## Na4InI5 (Immm), on the lattice of Na4AgI5
HSE06 results
remark: without LO-TO splitting
top optical phonon: 168 cm⁻¹

## cubic RhRu (No. 221)
MACE-MPA-0 (machine-learned potential) results
remark: without LO-TO splitting
top optical phonon: 137 cm⁻¹

## triclinic SeICl (No. 1)
rVV10 results
remark: without LO-TO splitting
top optical phonon: 313 cm⁻¹

## Mg3Cd3Se2Te4 (P3m1)
MACE-MPA-0 (machine-learned potential) results
remark: without LO-TO splitting
top optical phonon: 280 cm⁻¹

## trigonal CrNbWN₃ (No. 156)
r²SCAN results
remark: not the ground state; doubtful; without LO-TO splitting
top optical phonon: 601 cm⁻¹

## FrAgHgS2 (I-4m2)
PBEsol results
remark: without LO-TO splitting
top optical phonon: 244 cm⁻¹

## Ag3AlGa2O6 (C2/m), +2% uniaxial strain along [001]
PBEsol results
remark: without LO-TO splitting
top optical phonon: 652 cm⁻¹

## rhombohedral BSe (No. 166)
rev-vdW-DF2 results
remark: without LO-TO splitting
top optical phonon: 1027 cm⁻¹